Os adatom on Pt(100); r2SCAN+rVV10; d<sub>TS</sub>(ad–Pt), shortest, lowest-barrier hop: 2.37 Å; adatom height at the transition state of the easiest hop, relative to the clean surface's outermost atom: 1.80 Å; net Bader charge at the saddle point of the lowest-energy hopping path: 0.42 e; adatom local spin magnetic moment, magnitude, by Hirshfeld analysis at the saddle of the minimum-barrier hop: 2.96 μB